Simulation summary

Task: estimate the vdW-DF-C09 result for ordered W0.6Mo0.4Si2 in C2/m.
Answer: DOS near E_F (about ±0.4 eV) 0.117 states/eV per atom